Simulation summary

At the r2SCAN+rVV10 level, LiAg₂AsSe₄ in I4̄ shows a volume of 24.6 Å³ per atom.
At the HSE level, NaSrCeF₆ (sodium strontium cerium fluoride) in P3 shows a calculated band gap of 4.84 eV.
According to r²SCAN, intermetallic Ni₁₃Ga₉ in C2/m has an incompressibility of 175 GPa.
According to r2SCAN+U+rVV10, Cs₂CoPdO₄ (cesium cobalt palladium oxide) in C2/m has an average on-site plus induced spin moment μs per Co of 3 Bohr magnetons.